First-principles data

Within LDA, Sn2GeN4 (Imma) (remark: doubtful: it includes the strain energy of another functional's geometry) is found to have a ΔE_mix vs. Fd-3m Ge3N4 and Fd-3m Sn3N4 of 48.85 meV/atom.